DFT results

BAlSb2 (P3m1, trigonal) was studied in PBEsol, where its density of states within about 0.2 eV of the Fermi level equals 0.114 states/eV per atom.
Within PBE, CoNi2Ge6 (I4/mmm, tetragonal) is found to have a density of states within about 0.2 eV of the Fermi level of 0.411 states/eV per atom.
InPS2 (P-6m2, hexagonal) was studied in PBEsol, where its density of states within about 0.2 eV of the Fermi level equals 0.332 states/eV per atom and its mean Fermi velocity equals 6.273 10⁵ m/s.
IrCo5 (C2/m) (+1.5% uniaxial strain along [100]) was studied in PBEsol, where its density of states within about 0.2 eV of the Fermi level equals 1.361 states/eV per atom, its spin polarisation near the Fermi level equals -39.69 %, its largest spin moment on one atom equals 1.763 μB, its energy relative to the unstrained cell equals 2.632 meV/atom and its uniaxial stress, positive in tension equals 5.310 GPa.
Within LDA, alpha-Sn (Fd-3m, cubic) (remark: doubtful) is found to have a density of states within about 0.2 eV of the Fermi level of 0.029 states/eV per atom.
ReSSe (P63mc, hexagonal) was studied in PBEsol, where its density of states within about 0.2 eV of the Fermi level equals 0.704 states/eV per atom.
Within rSCAN, 4H-Ag (P63/mmc, hexagonal) (started as P63/mmc) is found to have a density of states within about 0.2 eV of the Fermi level of 0.263 states/eV per atom.
Within PBE, HfW (Cmmm, orthorhombic) is found to have a density of states within about 0.2 eV of the Fermi level of 1.204 states/eV per atom and a mean Fermi velocity of 4.944 10⁵ m/s.
Within r²SCAN+SOC, Th3Al2 (P4/mbm, tetragonal) (+3% biaxial strain in the (001) plane) is found to have a density of states within about 0.2 eV of the Fermi level of 1.110 states/eV per atom, an energy relative to the unstrained cell of 15.53 meV/atom and a mean in-plane stress, positive in tension of 3.141 GPa.
Within LDA, Zr2NiP (P21/m, monoclinic) (+2.4% biaxial strain in the (001) plane) is found to have a density of states within about 0.2 eV of the Fermi level of 0.819 states/eV per atom.
Within LDA, YNi5 (P6/mmm) is found to have a density of states within about 0.2 eV of the Fermi level of 1.279 states/eV per atom and a largest spin moment on one atom of 0.000 μB.
MnCoPt3Pd3 (P-4m2, tetragonal) (on the lattice of MnCoPt3Ni3) was studied in r2SCAN, where its density of states within about 0.2 eV of the Fermi level equals 0.710 states/eV per atom, its spin polarisation near the Fermi level equals -5.64 % and its largest spin moment on one atom equals 3.933 μB.
Within LDA, RbFePBr (Cc, monoclinic) (remark: doubtful) is found to have a density of states within about 0.2 eV of the Fermi level of 0.643 states/eV per atom.
Pb2CGe (R3m, rhombohedral) was studied in revPBE, where its density of states within about 0.2 eV of the Fermi level equals 0.278 states/eV per atom and its mean Fermi velocity equals 5.403 10⁵ m/s.
ZrHf2Nb2N5 (R3m) was studied in PBE, where its density of states within about 0.2 eV of the Fermi level equals 0.365 states/eV per atom.
Hf3TiN4 (C2/m) (+1.5% biaxial strain in the (010) plane, other dimensions held) was studied in PBEsol, where its density of states within about 0.2 eV of the Fermi level equals 0.382 states/eV per atom.